Relaxed structures from a DFT study of Cd on In's site in InAl3P4 (P-43m)

They can include metastable forms and reference structures, such as a clean host or a free molecule. Learned potentials proposed many of the starting structures, and made any amorphous part.

A periodic cell (Al18CdIn5P24, charge -1), relaxed in r2SCAN:
48
Lattice="-5.5794 -5.5794 5.5794 -5.5794 5.5794 5.5794 -5.5794 0 -11.1589" pbc="T T T"
P -7.028 1.452 -7.042
Al -8.379 -2.798 -5.563
In -5.575 -0.001 -5.594
Al -8.378 2.795 -5.606
P -9.696 -4.113 -4.118
P -7.029 -1.445 -4.125
P -9.705 1.46 -4.127
Al -11.143 -2.796 -2.806
Al -5.577 -2.781 -2.788
Al -8.37 0.008 -2.794
Al -2.777 0.024 -2.785
Al -11.183 2.796 -2.8
P -4.112 -1.456 -1.46
P -9.702 -1.446 -1.455
P -12.619 1.45 -1.451
P -7.031 1.459 -1.456
P -9.698 4.122 -1.467
P -7.029 -4.12 -1.449
Al -8.367 -2.78 -0.002
In -11.167 -0.001 -0.001
In -5.567 0 -0.008
Al -8.368 2.798 -0.002
P -9.708 -4.12 1.445
P -7.032 -1.443 1.449
P -4.116 1.45 1.446
P -12.622 -1.454 1.453
P -9.706 1.459 1.451
P -7.035 4.124 1.458
Al -11.16 -2.781 2.782
Al -5.593 -2.798 2.798
Al -13.958 0.025 2.777
Al -8.366 0.009 2.788
Al -2.777 -0.02 2.778
Al -5.555 2.794 2.793
P -7.042 -4.113 4.111
P -4.122 -1.458 4.123
P -9.705 -1.448 4.119
P -7.032 1.459 4.123
P -4.116 4.113 4.112
Al -8.355 -2.798 5.559
In -11.157 0 5.585
In -5.576 -0.005 5.574
Al -8.358 2.795 5.601
P -7.032 -1.453 7.028
P -9.706 1.451 7.038
P -7.04 4.117 7.04
Al -8.379 -0.02 8.377
Cd -11.157 -0.001 11.153

A periodic cell (Al18CdIn5P24, charge +1, atomic moments summing to 1 μB), relaxed in r2SCAN with forces of up to 0.12 eV/Å left:
48
Lattice="-5.5794 -5.5794 5.5794 -5.5794 5.5794 5.5794 -5.5794 0 -11.1589" pbc="T T T"
P -7.037 1.455 -7.02
Al -8.352 -2.786 -5.615
In -5.573 -0.012 -5.58
Al -8.362 2.807 -5.576
P -9.658 -4.097 -4.091
P -7.045 -1.458 -4.131
P -9.701 1.472 -4.135
Al -11.189 -2.791 -2.789
Al -8.37 0.007 -2.803
Al -2.807 -0.038 -2.803
Al -11.146 2.814 -2.808
Al -5.577 2.784 -2.783
P -7.038 -4.119 -1.465
P -9.693 -1.465 -1.474
P -4.141 -1.462 -1.46
P -15.225 -1.428 -1.492
P -7.034 1.449 -1.451
P -12.601 1.463 -1.481
P -9.698 4.12 -1.453
Al -8.367 -2.792 -0.002
In -11.155 -0.001 -0.017
In -5.58 -0.002 0.006
Al -8.367 2.781 -0.001
P -9.703 1.448 1.448
P -7.034 4.127 1.445
P -9.699 -4.12 1.459
P -12.594 -1.457 1.453
P -7.039 -1.463 1.47
P -1.511 -1.426 1.488
P -4.138 1.462 1.472
Al -5.548 -2.795 2.786
Al -13.929 -0.038 2.797
Al -8.365 0.008 2.798
Al -2.817 0.016 2.817
Al -11.161 2.784 2.775
Al -5.589 2.816 2.8
P -7.086 -4.099 4.093
P -9.693 -1.458 4.121
P -4.135 -1.452 4.133
P -7.033 1.472 4.129
Al -8.387 -2.782 5.608
In -11.158 -0.007 5.569
In -5.575 0.018 5.575
Al -8.372 2.806 5.57
Cd -5.573 5.515 5.57
P -7.019 -1.449 7.015
P -9.698 1.455 7.019
Al -8.338 0.01 8.335

A periodic cell (Al18CdIn5P24, charge +3), relaxed in r2SCAN:
48
Lattice="-5.5794 -5.5794 5.5794 -5.5794 5.5794 5.5794 -5.5794 0 -11.1589" pbc="T T T"
P -6.366 -0.796 -9.199
Al -8.383 0.207 -8.325
P -7.095 1.498 -6.816
Al -8.084 -2.481 -5.976
In -11.124 0.008 -5.571
In -5.575 -0.026 -5.493
Al -8.393 2.871 -5.473
P -7.126 -1.515 -4.113
P -9.689 1.46 -4.12
P -10.453 -4.874 -3.527
Al -8.407 0 -2.773
Al -2.777 0.014 -2.846
Al -5.593 2.789 -2.771
Al -11.37 -2.774 -2.705
Al -10.953 2.786 -2.692
P -4.166 -1.435 -1.553
P -12.558 1.455 -1.573
P -7.098 -4.114 -1.489
P -15.154 -1.479 -1.512
P -9.762 -1.503 -1.526
P -7.037 1.427 -1.46
P -9.616 4.038 -1.21
Al -8.429 -2.795 -0.037
In -11.136 -0.002 -0.005
In -5.579 -0.024 -0.021
Al -8.257 2.701 0.127
P -7.071 -1.455 1.369
P -4.117 1.477 1.383
P -9.721 -4.104 1.466
P -12.599 -1.414 1.486
P -9.697 1.412 1.476
P -6.976 4.141 1.489
Al -5.622 -2.756 2.674
Al -11.191 2.733 2.738
Al -8.364 -0.054 2.756
Al -5.509 2.813 2.762
Al -13.929 -0.162 2.932
P -7.094 -4.015 4.021
P -4.144 -1.391 3.985
P -9.72 -1.436 4.103
P -6.959 1.411 4.051
Al -8.645 2.489 5.192
Al -8.395 -2.758 5.521
In -11.197 -0.006 5.527
P -7.027 -1.47 6.957
P -9.688 1.483 6.996
Al -8.339 -0.016 8.269
Cd -11.164 0.028 10.685

A periodic cell (Al18CdIn5P24, charge +3, atomic moments summing to 1 μB), relaxed in r2SCAN:
48
Lattice="-5.5794 -5.5794 5.5794 -5.5794 5.5794 5.5794 -5.5794 0 -11.1589" pbc="T T T"
P -6.369 -0.77 -9.225
Al -8.367 0.202 -8.308
P -7.116 1.535 -6.831
Al -8.104 -2.514 -5.944
In -11.119 0.012 -5.565
In -5.588 -0.018 -5.51
Al -8.412 2.891 -5.438
P -7.124 -1.502 -4.116
P -9.704 1.468 -4.101
P -10.398 -4.793 -3.621
Al -2.799 -0.034 -2.866
Al -8.41 0 -2.768
Al -5.602 2.793 -2.763
Al -11.34 -2.776 -2.693
Al -10.977 2.812 -2.68
P -15.148 -1.509 -1.56
P -4.178 -1.449 -1.551
P -12.563 1.446 -1.553
P -7.093 -4.113 -1.478
P -9.751 -1.493 -1.5
P -7.034 1.421 -1.458
P -9.622 4.043 -1.216
Al -8.413 -2.794 -0.029
In -11.149 -0.012 0.001
In -5.577 -0.024 -0.022
Al -8.276 2.689 0.111
P -7.058 -1.462 1.391
P -4.107 1.453 1.383
P -9.724 -4.092 1.468
P -12.613 -1.4 1.511
P -9.7 1.405 1.48
P -6.979 4.122 1.468
Al -5.579 -2.754 2.683
Al -11.204 2.726 2.733
Al -5.515 2.788 2.738
Al -8.366 -0.057 2.764
Al -13.963 -0.133 2.947
P -7.124 -4.023 3.975
P -4.134 -1.392 4.009
P -9.716 -1.442 4.109
P -6.957 1.408 4.053
Al -8.63 2.498 5.197
Al -8.398 -2.765 5.535
In -11.194 -0.003 5.528
P -7.011 -1.479 6.957
P -9.675 1.473 6.991
Al -8.32 -0.01 8.26
Cd -11.146 0.014 10.685

A periodic cell (Al18CdIn5P24, atomic moments summing to 0.5 μB), relaxed in r2SCAN:
48
Lattice="-5.5794 -5.5794 5.5794 -5.5794 5.5794 5.5794 -5.5794 0 -11.1589" pbc="T T T"
Al -8.354 -0.014 -8.381
P -7.018 1.444 -7.037
Al -8.353 -2.767 -5.598
In -5.552 -0.002 -5.585
Al -8.367 2.777 -5.599
P -9.689 -4.067 -4.134
P -7.025 -1.439 -4.129
P -9.7 1.457 -4.126
Al -11.176 -2.778 -2.798
Al -5.58 -2.786 -2.798
Al -8.367 0.006 -2.794
Al -2.77 -0.011 -2.761
Al -11.175 2.79 -2.809
P -7.053 -4.12 -1.474
P -15.257 -1.469 -1.459
P -9.7 -1.452 -1.461
P -4.123 -1.47 -1.453
P -12.619 1.452 -1.462
P -7.028 1.456 -1.451
P -9.699 4.114 -1.469
Al -8.367 -2.782 -0.003
In -11.169 0 -0.01
In -5.563 0.001 -0.003
Al -8.368 2.79 -0.001
P -12.611 -1.467 1.444
P -9.708 1.455 1.446
P -9.684 -4.119 1.467
P -1.476 -1.467 1.454
P -7.032 -1.448 1.452
P -4.118 1.453 1.458
P -7.035 4.121 1.463
Al -11.158 -2.788 2.79
Al -5.565 -2.778 2.792
Al -13.965 -0.016 2.757
Al -8.368 0.006 2.787
Al -5.564 2.791 2.803
P -7.045 -4.066 4.133
P -9.71 -1.442 4.118
P -4.12 -1.439 4.121
P -7.037 1.457 4.123
Al -8.383 -2.766 5.592
In -11.178 -0.004 5.574
In -5.576 0.005 5.575
Al -8.367 2.779 5.597
Cd -5.579 5.532 5.572
P -7.037 -1.435 7.03
P -9.72 1.446 7.033
Al -8.383 -0.012 8.375

A periodic cell (Al18CdIn5P24, charge +2, atomic moments summing to 0.5 μB), relaxed in r2SCAN with forces of up to 0.10 eV/Å left:
48
Lattice="-5.5794 -5.5794 5.5794 -5.5794 5.5794 5.5794 -5.5794 0 -11.1589" pbc="T T T"
P -6.37 -0.795 -9.245
Al -8.348 0.203 -8.313
P -7.119 1.515 -6.811
Al -8.108 -2.504 -5.951
In -11.119 0.005 -5.564
In -5.584 -0.014 -5.529
Al -8.409 2.879 -5.465
P -7.121 -1.503 -4.119
P -9.709 1.471 -4.101
P -10.412 -4.829 -3.605
Al -2.78 0.025 -2.859
Al -8.413 0.003 -2.772
Al -5.595 2.793 -2.777
Al -11.352 -2.806 -2.686
Al -10.977 2.818 -2.678
P -4.163 -1.438 -1.563
P -12.566 1.449 -1.552
P -7.096 -4.118 -1.481
P -15.161 -1.486 -1.526
P -9.757 -1.499 -1.509
P -7.031 1.427 -1.46
P -9.618 4.028 -1.208
Al -8.424 -2.796 -0.03
In -11.152 -0.013 -0.002
In -5.568 -0.019 -0.026
Al -8.266 2.698 0.124
P -7.059 -1.451 1.37
P -4.101 1.46 1.385
P -9.735 -4.107 1.453
P -12.617 -1.408 1.503
P -9.699 1.404 1.48
P -6.976 4.132 1.486
Al -5.615 -2.757 2.682
Al -11.201 2.731 2.735
Al -8.363 -0.058 2.763
Al -5.496 2.806 2.753
Al -13.968 -0.149 2.942
P -7.097 -4.022 4.002
P -4.138 -1.39 3.993
P -9.715 -1.444 4.11
P -6.955 1.411 4.051
Al -8.627 2.507 5.2
Al -8.378 -2.768 5.525
In -11.193 -0.005 5.53
P -7.013 -1.479 6.969
P -9.678 1.48 6.993
Al -8.331 -0.021 8.275
Cd -11.171 0.018 10.69

A periodic cell (Al36CdIn11P48, charge -1), relaxed in r2SCAN:
96
Lattice="5.5794 11.1589 5.5794 5.5794 5.5794 -11.1589 -5.5794 11.1589 -5.5794" pbc="T T T"
P 1.46 18.194 -15.277
P 1.452 15.279 -12.621
Al 2.783 13.949 -11.164
In -0.002 16.742 -11.172
Al 2.789 19.529 -11.16
P 4.124 9.695 -9.705
P 1.458 12.611 -9.701
P -1.452 15.282 -9.708
P 4.129 15.276 -9.709
P 1.458 18.191 -9.7
P 4.128 20.862 -9.707
P 7.038 23.781 -9.699
Al 5.6 8.351 -8.384
Al 2.79 11.145 -8.373
Al -0.005 13.94 -8.369
Al 5.586 13.949 -8.364
Al 2.792 16.728 -8.372
Al 5.584 19.527 -8.369
Al 2.789 22.31 -8.366
Al 5.554 25.117 -8.383
P 4.115 7.037 -7.047
P 1.449 9.702 -7.03
P 7.03 9.706 -7.03
P -1.469 12.616 -7.043
P 4.117 12.614 -7.041
P 1.452 15.278 -7.037
P 7.042 15.277 -7.031
P 4.12 18.192 -7.042
P 1.451 20.858 -7.03
P 7.032 20.863 -7.032
P 4.115 23.771 -7.033
Al 2.789 8.361 -5.582
In -0.014 11.163 -5.58
In 5.58 11.163 -5.576
Al -2.806 13.93 -5.557
Al 2.789 13.946 -5.579
Al 8.383 13.958 -5.552
In 0.003 16.743 -5.579
In 5.591 16.742 -5.581
Al 2.795 19.525 -5.577
Al 8.382 19.509 -5.599
In 5.576 22.318 -5.586
P 1.456 7.032 -4.12
P -1.463 9.7 -4.127
P 4.122 9.7 -4.128
P 1.458 12.612 -4.121
P 7.031 12.609 -4.115
P -1.451 15.286 -4.129
P 4.128 15.28 -4.129
P 9.704 15.279 -4.124
P 1.463 18.188 -4.127
P 7.047 18.189 -4.118
P 4.134 20.859 -4.129
Al 2.784 5.566 -2.788
Al -0.007 8.369 -2.795
Al 5.579 8.367 -2.79
Al 2.786 11.148 -2.787
Al -2.805 11.173 -2.804
Al -0.003 13.949 -2.789
Al 5.581 13.946 -2.784
Al -2.784 16.733 -2.783
Al 2.792 16.731 -2.79
Al 8.382 16.705 -2.802
Al 0.026 19.537 -2.775
Al 5.583 19.519 -2.796
Al 2.776 22.285 -2.776
P 1.453 4.115 -1.454
P -1.462 7.035 -1.46
P 4.117 7.035 -1.462
P 1.45 9.697 -1.45
P -1.46 12.616 -1.458
P 4.116 12.612 -1.459
P 1.451 15.282 -1.451
P -1.462 18.205 -1.461
P 4.124 18.192 -1.463
P 1.455 20.858 -1.455
P 7.029 15.279 -1.444
Cd -0.002 0.005 -0.002
In -0.002 5.573 -0.001
Al 2.794 8.369 0.008
In -0.001 11.17 -0.001
In 5.578 11.162 0.012
Al 2.788 13.948 0.005
Al 8.362 13.94 0.005
In 5.573 16.739 -0.003
In -0.001 16.756 -0.001
Al 2.774 19.537 -0.023
P 1.458 7.031 1.459
P 4.127 9.698 1.462
P 1.457 12.611 1.458
P 7.039 12.611 1.468
P 4.126 15.284 1.453
Al 2.805 11.171 2.806
Al 5.558 13.93 2.804
Al 2.783 16.732 2.784
P 4.116 12.618 4.117

A periodic cell (Al36CdIn11P48, atomic moments summing to 0.5 μB), relaxed in r2SCAN:
96
Lattice="5.5794 11.1589 5.5794 5.5794 5.5794 -11.1589 -5.5794 11.1589 -5.5794" pbc="T T T"
Al 2.79 11.156 -13.947
Al 2.788 22.31 -13.947
P 4.12 12.618 -12.617
P 1.454 15.281 -12.616
P 4.116 23.768 -12.619
Cd 5.576 5.612 -11.155
In -0.008 11.166 -11.151
Al -2.79 13.945 -11.153
Al 2.787 13.953 -11.16
In -0.001 16.74 -11.164
Al 2.789 19.528 -11.16
In 5.577 22.323 -11.158
P 4.128 9.699 -9.707
P 1.459 12.613 -9.7
P -1.455 15.28 -9.703
P 4.124 15.282 -9.703
P 1.456 18.193 -9.701
P 7.033 18.193 -9.702
P 4.124 20.861 -9.704
Al 0.003 8.367 -8.369
Al 5.598 8.364 -8.381
Al 2.793 11.152 -8.371
Al -0.004 13.944 -8.367
Al 5.581 13.951 -8.369
Al 2.787 16.734 -8.368
Al 8.376 16.752 -8.358
Al 0 19.525 -8.369
Al 5.58 19.53 -8.369
Al 2.786 22.311 -8.369
Al 5.579 25.106 -8.372
Al -2.81 11.162 -8.345
P 4.126 7.037 -7.045
P 1.457 9.699 -7.035
P 7.031 9.705 -7.029
P -1.464 12.619 -7.03
P 4.12 12.617 -7.039
P 1.453 15.277 -7.035
P 7.035 15.28 -7.034
P 4.12 18.197 -7.038
P 9.692 18.196 -7.042
P 1.449 20.86 -7.029
P 7.027 20.865 -7.028
P 4.114 23.769 -7.033
In 0.006 5.584 -5.585
Al -2.792 8.368 -5.578
Al 2.791 8.362 -5.583
In -0.003 11.16 -5.581
In 5.574 11.159 -5.58
Al -2.801 13.945 -5.557
Al 2.787 13.945 -5.577
Al 8.369 13.945 -5.577
In 0 16.742 -5.58
In 5.581 16.742 -5.581
Al 2.786 19.528 -5.577
Al 8.38 19.526 -5.595
P 1.459 7.032 -4.119
P -1.455 9.702 -4.125
P 4.122 9.695 -4.125
P -4.115 12.614 -4.116
P 1.457 12.612 -4.121
P 7.029 12.609 -4.12
P 9.702 15.245 -4.125
P -1.449 15.286 -4.125
P 4.125 15.28 -4.128
P 1.458 18.191 -4.123
P 7.042 18.195 -4.128
P 4.114 20.859 -4.112
Al 2.789 5.572 -2.785
Al -0.001 8.372 -2.791
Al -2.798 11.172 -2.799
Al 2.79 11.153 -2.79
Al -0.001 13.949 -2.787
Al 5.577 13.947 -2.79
Al 2.787 16.732 -2.789
Al 8.388 16.737 -2.81
Al -0.002 19.527 -2.782
P 4.119 7.037 -1.456
P 1.456 9.7 -1.454
P -1.457 12.616 -1.456
P 4.119 12.616 -1.456
P 1.454 15.281 -1.451
P 7.044 15.276 -1.462
P 4.125 18.189 -1.462
P 1.455 20.827 -1.453
P 1.454 4.12 -1.45
In -0.001 5.584 0
Al 2.79 8.371 0.005
In -0.001 11.164 -0.001
In 5.575 11.162 0.008
Al 2.788 13.95 0.006
P 1.457 7.034 1.459
P 4.122 9.701 1.46
P 7.029 12.616 1.466
P 4.13 15.286 1.451
P 1.46 18.187 1.461
Al 5.563 13.946 2.806

A periodic cell (Al36CdIn11P48, charge +1, atomic moments summing to 1.1 μB), relaxed in r2SCAN:
96
Lattice="5.5794 11.1589 5.5794 5.5794 5.5794 -11.1589 -5.5794 11.1589 -5.5794" pbc="T T T"
P 1.479 18.185 -15.256
Al 0.009 13.951 -13.943
P 1.462 15.277 -12.603
In 0.001 11.171 -11.158
In 0.005 16.746 -11.16
Al 2.791 19.525 -11.16
Al 2.795 13.948 -11.149
P 4.127 9.701 -9.713
P 1.457 12.616 -9.696
P -1.455 15.287 -9.705
P 4.128 15.289 -9.702
P 1.459 18.198 -9.698
P 7.041 18.204 -9.695
P 4.118 20.872 -9.706
Al 2.79 5.592 -8.377
Al 0.003 8.377 -8.368
Al 5.565 8.356 -8.382
Al -2.796 11.169 -8.363
Al 2.793 11.155 -8.374
Al 0 13.956 -8.371
Al 5.576 13.952 -8.37
Al 2.788 16.739 -8.367
Al 8.377 16.759 -8.359
Al 5.574 19.535 -8.376
Al 2.785 22.322 -8.367
P 4.119 7.035 -7.032
P 1.455 9.71 -7.033
P 7.032 9.692 -7.039
P -1.45 12.617 -7.038
P 4.118 12.618 -7.039
P 1.456 15.281 -7.032
P 7.033 15.288 -7.038
P 4.117 18.204 -7.04
P 9.696 18.201 -7.038
P 1.447 20.867 -7.032
P 7.028 20.861 -7.034
P 4.117 23.776 -7.03
Al 2.789 2.796 -5.576
In 0 5.59 -5.576
Al -2.782 8.372 -5.575
Al 2.788 8.375 -5.582
In 0 11.167 -5.573
In 5.573 11.164 -5.588
Al -2.802 13.934 -5.589
Al 2.788 13.952 -5.575
Al 8.374 13.965 -5.587
In -0.004 16.745 -5.583
In 5.576 16.75 -5.585
Al 2.785 19.536 -5.583
Al 8.374 19.523 -5.596
P 1.465 7.034 -4.123
P -1.442 9.694 -4.117
P 4.126 9.701 -4.126
P 1.463 12.616 -4.118
P 7.035 12.619 -4.128
P -1.458 15.274 -4.126
P 4.127 15.285 -4.13
P 9.706 15.269 -4.099
P 1.455 18.198 -4.12
P 7.033 18.2 -4.129
P 4.119 20.861 -4.122
Al 2.788 5.575 -2.786
Al 0.011 8.365 -2.785
Al 5.581 8.372 -2.79
Al -2.784 11.149 -2.787
Al 2.794 11.158 -2.788
Al 0 13.946 -2.789
Al 5.575 13.955 -2.792
Al 2.792 16.741 -2.791
Al -0.005 19.544 -2.782
P 1.449 4.121 -1.45
P -1.46 7.039 -1.459
P 4.12 7.038 -1.458
P 1.456 9.708 -1.451
P -1.453 12.615 -1.455
P 4.119 12.622 -1.459
P 1.452 15.291 -1.458
P 7.035 15.281 -1.458
P -1.46 18.195 -1.459
P 4.129 18.195 -1.461
P 1.476 20.85 -1.448
In 0 5.588 -0.001
Al 2.79 8.374 -0.001
In 0.007 11.17 0.006
In 5.575 11.171 0.001
Al 2.783 13.954 -0.003
In -0.002 16.748 -0.001
P 1.461 7.04 1.461
P 4.122 9.709 1.459
P 7.031 12.619 1.461
P 4.124 15.278 1.453
P 1.461 18.194 1.459
Al 2.784 5.574 2.785
Al 5.566 13.943 2.799
Al 2.789 16.735 2.79
Cd 5.557 11.187 5.554

A periodic cell (Al18CdIn5P24, charge +1, net moment 2 μB), relaxed in HSE06 with forces of up to 0.10 eV/Å left:
48
Lattice="-5.5794 -5.5794 5.5794 -5.5794 5.5794 5.5794 -5.5794 0 -11.1589" pbc="T T T"
P -7.039 1.453 -7.018
Al -8.344 -2.781 -5.626
In -5.572 -0.008 -5.58
Al -8.366 2.809 -5.578
P -9.65 -4.081 -4.085
P -7.043 -1.461 -4.13
P -9.704 1.474 -4.135
Al -11.201 -2.788 -2.784
Al -8.375 0.008 -2.807
Al -2.807 -0.044 -2.801
Al -11.145 2.818 -2.807
Al -5.575 2.781 -2.782
P -7.044 -4.123 -1.467
P -9.695 -1.468 -1.475
P -4.145 -1.466 -1.459
P -15.23 -1.424 -1.489
P -7.033 1.442 -1.456
P -12.595 1.46 -1.482
P -9.697 4.119 -1.448
Al -8.37 -2.796 -0.002
In -11.151 -0.001 -0.013
In -5.58 -0.004 0.006
Al -8.364 2.774 -0.003
P -12.592 -1.462 1.45
P -7.037 4.123 1.444
P -9.696 -4.126 1.463
P -7.038 -1.471 1.471
P -1.504 -1.419 1.484
P -9.698 1.446 1.451
P -4.142 1.46 1.474
Al -5.536 -2.793 2.781
Al -13.929 -0.045 2.795
Al -8.36 0.008 2.799
Al -2.814 0.02 2.813
Al -11.164 2.778 2.775
Al -5.588 2.819 2.8
P -7.093 -4.082 4.089
P -9.694 -1.457 4.122
P -4.134 -1.447 4.134
P -7.033 1.476 4.127
Al -8.395 -2.776 5.619
In -11.162 -0.006 5.569
In -5.578 0.022 5.574
Al -8.368 2.81 5.571
Cd -5.57 5.499 5.567
P -7.02 -1.445 7.017
P -9.696 1.453 7.015
Al -8.342 0.014 8.339

A periodic cell (Al18CdIn5P24, net moment 1 μB), relaxed in HSE06 with forces of up to 0.15 eV/Å left:
48
Lattice="-5.5794 -5.5794 5.5794 -5.5794 5.5794 5.5794 -5.5794 0 -11.1589" pbc="T T T"
P -7.02 1.439 -7.036
Al -8.356 -2.765 -5.607
In -5.55 0.001 -5.582
Al -8.371 2.779 -5.604
P -9.693 -4.061 -4.131
P -7.026 -1.446 -4.131
P -9.701 1.46 -4.13
Al -11.187 -2.775 -2.795
Al -8.369 0.007 -2.8
Al -2.76 -0.011 -2.758
Al -11.179 2.788 -2.81
P -7.061 -4.119 -1.484
P -15.263 -1.463 -1.454
P -9.701 -1.454 -1.463
P -4.117 -1.47 -1.452
P -12.616 1.449 -1.457
P -7.03 1.453 -1.454
P -9.706 4.111 -1.467
Al -8.368 -2.784 -0.001
In -11.166 -0.003 -0.005
In -5.562 0.001 -0.006
Al -8.366 2.79 -0.002
P -12.613 -1.471 1.442
P -9.703 1.452 1.447
P -9.68 -4.121 1.474
P -7.031 -1.448 1.451
P -4.119 1.453 1.454
P -7.031 4.117 1.464
Al -11.158 -2.788 2.792
Al -5.561 -2.775 2.789
Al -13.97 -0.025 2.755
Al -8.366 0.006 2.793
Al -2.772 -0.013 2.77
Al -11.155 2.792 2.781
Al -5.56 2.791 2.806
P -7.032 -4.064 4.137
P -9.713 -1.443 4.125
P -4.122 -1.432 4.118
P -7.039 1.463 4.125
Al -8.378 -2.767 5.594
In -11.185 0.001 5.572
In -5.579 0.009 5.573
Al -8.364 2.784 5.605
Cd -5.581 5.522 5.569
P -7.039 -1.429 7.031
P -9.722 1.441 7.031
P -7.043 4.119 7.032
Al -8.386 -0.01 8.38

A periodic cell (Al18CdIn5P24, charge -1), relaxed in HSE06:
48
Lattice="-5.5794 -5.5794 5.5794 -5.5794 5.5794 5.5794 -5.5794 0 -11.1589" pbc="T T T"
P -7.034 1.45 -7.049
Al -8.386 -2.8 -5.563
In -5.574 0.003 -5.601
Al -8.379 2.798 -5.61
P -9.705 -4.121 -4.126
P -7.026 -1.444 -4.134
P -9.703 1.462 -4.13
P -12.61 4.122 -4.127
Al -11.142 -2.8 -2.808
Al -5.581 -2.781 -2.786
Al -13.959 -0.021 -2.777
Al -8.371 0.006 -2.799
Al -2.771 0.028 -2.779
Al -11.185 2.794 -2.803
P -4.107 -1.459 -1.463
P -9.708 -1.443 -1.453
P -7.032 1.46 -1.463
P -9.699 4.118 -1.468
P -7.032 -4.123 -1.449
P -12.619 1.451 -1.447
Al -8.368 -2.778 -0.002
In -11.168 0.001 0.006
In -5.564 0.001 -0.016
Al -8.368 2.796 -0.002
P -9.704 -4.124 1.443
P -7.026 -1.441 1.445
P -4.118 1.452 1.442
P -12.627 -1.456 1.457
P -9.703 1.46 1.458
P -7.038 4.12 1.462
Al -11.156 -2.781 2.779
Al -5.594 -2.798 2.802
Al -13.965 0.028 2.775
Al -8.363 0.005 2.793
Al -2.777 -0.023 2.768
Al -5.552 2.797 2.796
P -7.03 -4.12 4.121
P -4.124 -1.453 4.123
P -9.71 -1.446 4.126
P -7.033 1.464 4.123
P -4.122 4.12 4.119
Al -8.351 -2.8 5.557
In -11.161 0.002 5.591
In -5.579 -0.005 5.575
Al -8.356 2.797 5.607
Cd -5.575 5.575 5.573
P -7.032 -1.455 7.031
P -9.706 1.451 7.043

A periodic cell (Al18CdIn5P24, charge +3, net moment 2 μB), relaxed in HSE06:
48
Lattice="-5.5794 -5.5794 5.5794 -5.5794 5.5794 5.5794 -5.5794 0 -11.1589" pbc="T T T"
P -6.365 -0.757 -9.208
Al -8.374 0.215 -8.308
P -7.119 1.541 -6.833
Al -8.089 -2.499 -5.953
In -11.118 0.011 -5.569
In -5.585 -0.015 -5.515
Al -8.414 2.892 -5.43
P -7.115 -1.496 -4.113
P -9.71 1.466 -4.102
P -10.403 -4.788 -3.607
Al -2.79 -0.045 -2.862
Al -8.411 0.004 -2.771
Al -5.603 2.794 -2.765
Al -11.342 -2.767 -2.687
Al -10.977 2.808 -2.678
P -15.146 -1.511 -1.556
P -4.184 -1.448 -1.551
P -12.566 1.439 -1.556
P -7.097 -4.111 -1.481
P -9.745 -1.491 -1.501
P -7.034 1.423 -1.462
P -9.626 4.043 -1.22
Al -8.416 -2.799 -0.026
In -11.145 -0.009 -0.003
In -5.585 -0.025 -0.025
Al -8.282 2.686 0.109
P -7.06 -1.468 1.394
P -4.116 1.452 1.376
P -9.72 -4.1 1.478
P -12.607 -1.395 1.507
P -9.699 1.399 1.481
P -6.976 4.115 1.462
Al -5.575 -2.756 2.682
Al -11.203 2.722 2.731
Al -5.511 2.792 2.737
Al -8.368 -0.06 2.768
Al -13.961 -0.138 2.946
P -7.124 -4.022 3.984
P -4.135 -1.388 4.005
P -6.948 1.403 4.046
P -9.723 -1.444 4.114
Al -8.636 2.485 5.182
Al -8.401 -2.759 5.543
In -11.2 0.003 5.529
P -7.006 -1.477 6.955
P -9.677 1.471 6.988
Al -8.323 -0.013 8.257
Cd -11.138 0.002 10.688

A periodic cell (Al18CdIn5P24, charge +2, net moment 1 μB), relaxed in HSE06:
48
Lattice="-5.5794 -5.5794 5.5794 -5.5794 5.5794 5.5794 -5.5794 0 -11.1589" pbc="T T T"
P -6.363 -0.785 -9.228
Al -8.354 0.212 -8.316
P -7.122 1.517 -6.812
Al -8.095 -2.491 -5.962
In -11.117 0.003 -5.567
In -5.586 -0.014 -5.537
Al -8.41 2.88 -5.461
P -7.116 -1.5 -4.116
P -9.712 1.47 -4.103
P -10.412 -4.829 -3.587
Al -2.77 0.031 -2.855
Al -8.413 0.005 -2.775
Al -5.59 2.793 -2.781
Al -11.356 -2.8 -2.682
Al -10.977 2.813 -2.676
P -4.164 -1.434 -1.569
P -12.571 1.441 -1.556
P -7.101 -4.115 -1.481
P -15.163 -1.485 -1.519
P -9.753 -1.498 -1.51
P -7.033 1.433 -1.467
P -9.618 4.025 -1.211
Al -8.426 -2.797 -0.024
In -11.15 -0.012 -0.004
In -5.572 -0.015 -0.036
Al -8.269 2.694 0.125
P -7.054 -1.449 1.37
P -4.11 1.46 1.377
P -9.736 -4.118 1.452
P -12.61 -1.407 1.5
P -9.699 1.398 1.483
P -6.977 4.131 1.483
Al -5.62 -2.764 2.686
Al -11.202 2.728 2.736
Al -5.492 2.813 2.75
Al -8.365 -0.064 2.767
Al -13.962 -0.154 2.945
P -7.086 -4.031 4.021
P -4.142 -1.387 3.987
P -6.946 1.406 4.043
P -9.724 -1.441 4.119
Al -8.634 2.493 5.184
Al -8.378 -2.768 5.526
In -11.197 0.005 5.535
P -7.01 -1.476 6.967
P -9.68 1.484 6.993
Al -8.339 -0.025 8.271
Cd -11.168 0.008 10.697
